Simulation summary

Formula; System; Functional; Remark; Stable charge state across the band gap of bixbyite In₂O₃ [e]
vacant O site near the interface of amorphous Al₂O₃ on bixbyite-phase In₂O₃(001); z = 3.1 Å into a-Al₂O₃ (z = 0 at interface 2), bonding neighbors: 3 Al; HSE06; "one site in one model; shallow levels aren't counted; a lower structure may be missing"; 2